First-principles data

| Compound | System | Functional | Remark | Bader charge of Mo (ground state) [e] |
|---|---|---|---|---|
| adsorbate-free β-Ga2O3(010) | Mo atom (in ClMoO2; bonded to 2 O and Cl, and to 2 O of the surface) of the adsorbed product of the step MoO2Cl2 → MoO2Cl* + Cl*, θ = 0.73 nm⁻² | r2SCAN on r2SCAN+rVV10 geometries | the surface is metastable, as it has a lower form; the product may have lower forms | 2.66 |